[r2SCAN] amorphous In-Ga-Zn oxide (In:Ga:Zn = 5:1:3), O atom (bonded to 4 In; 2.54 Å from the defect) at an O vacancy holding one H (charge +1; as H on metal; the missing O was bonded to 3 In and 1 Zn; nearest metals Zn at 1.8 Å, In at 2.2 Å, In at 2.3 Å, In at 2.5 Å and In at 3.6 Å) (remark: not checked against measurements; a learned potential made the glass; without the cell's charged background, about 0.2 eV higher per unit of positive charge; with the core hole its sign may differ): initial-state O 1s binding-energy shift (relative to its element's mean in the defect-free film) = 0.28 eV, initial-state O 1s binding-energy shift (relative to the same atom without the defect) = 0.49 eV
[r2SCAN] amorphous InGaZnO4 (cooled at 3 K/ps), Ga atom (bonded to 4 O; 3.65 Å from the defect) at an O vacancy (charge 0; the missing O was bonded to 2 Ga and 2 Zn; nearest metals Ga at 1.5 Å, Zn at 1.8 Å, Zn at 1.9 Å, Ga at 2.4 Å and Zn at 3.5 Å) (remark: such values missed their lab check; a learned potential made the glass): quadrupole coupling C_Q of ⁷¹Ga = 4.2 MHz, field-gradient asymmetry η = 0.55